{"formula": "Cu2GaSeS2", "sg": "Cc", "xc": "r2SCAN", "distance between the nearest copper and sulfur atoms [Å]": 2.26, "distance between the nearest gallium and sulfur atoms [Å]": 2.27, "distance between the nearest gallium and selenium atoms [Å]": 2.43}
{"formula": "InSe", "sg": "I4/mmm", "xc": "r2SCAN", "distance between the nearest indium and selenium atoms [Å]": 2.65}
{"formula": "Co(BF4)2", "sg": "C2/c", "xc": "r²SCAN+U+rVV10", "distance between the nearest boron and fluorine atoms [Å]": 1.34, "distance between the nearest cobalt and fluorine atoms [Å]": 2.01}
{"formula": "inverse weberite MnGaF5·2H2O", "xc": "r²SCAN+U", "distance between the nearest oxygen and hydrogen atoms [Å]": 0.97, "distance between the nearest hydrogen and fluorine atoms [Å]": 1.80, "distance between the nearest gallium and fluorine atoms [Å]": 1.88, "distance between the nearest manganese and fluorine atoms [Å]": 2.14}
{"formula": "CaCrP2O7", "sg": "P-1", "xc": "r²SCAN+U", "distance between the nearest phosphorus and oxygen atoms [Å]": 1.50, "distance between the nearest chromium and oxygen atoms [Å]": 2.02, "distance between the nearest calcium and oxygen atoms [Å]": 2.31}
{"formula": "Nb4VO12", "sg": "P1", "xc": "r²SCAN+U", "distance between the nearest vanadium and oxygen atoms [Å]": 1.77, "distance between the nearest niobium and oxygen atoms [Å]": 1.80}
{"formula": "PaOBr3", "sg": "C2/m", "xc": "r²SCAN+rVV10", "distance between the nearest protactinium and oxygen atoms [Å]": 2.18, "distance between the nearest protactinium and bromine atoms [Å]": 2.66}
{"formula": "In2TeS4", "sg": "I4/m", "xc": "r²SCAN+rVV10", "distance between the nearest indium and sulfur atoms [Å]": 2.50, "distance between the nearest tellurium and sulfur atoms [Å]": 2.70}
{"formula": "Ba3YRhO6", "sg": "R-3c", "xc": "r2SCAN", "distance between the nearest rhodium and oxygen atoms [Å]": 2.11, "distance between the nearest yttrium and oxygen atoms [Å]": 2.28, "distance between the nearest barium and oxygen atoms [Å]": 2.67}
{"formula": "Ba4NiSbO8", "sg": "Cmmm", "xc": "r²SCAN+U", "distance between the nearest nickel and oxygen atoms [Å]": 1.95, "distance between the nearest antimony and oxygen atoms [Å]": 2.00, "distance between the nearest barium and oxygen atoms [Å]": 2.69}
{"formula": "Sr2MnAlO5", "sg": "Ima2", "xc": "r²SCAN+U", "distance between the nearest aluminum and oxygen atoms [Å]": 1.75, "distance between the nearest manganese and oxygen atoms [Å]": 1.93, "distance between the nearest strontium and oxygen atoms [Å]": 2.46}
{"formula": "MgV2O2F8", "sg": "C2/m", "xc": "r²SCAN+rVV10", "distance between the nearest vanadium and oxygen atoms [Å]": 1.55, "distance between the nearest vanadium and fluorine atoms [Å]": 1.80, "distance between the nearest magnesium and fluorine atoms [Å]": 1.98}